DFT results

LDA run on CoNiAl3 (space group #156) (remark: doubtful: it includes the strain energy of another functional's geometry) finished: E_mix (ref. Co2Al3 and Ni2Al3, both P-3m1) = -4.088 meV atom⁻¹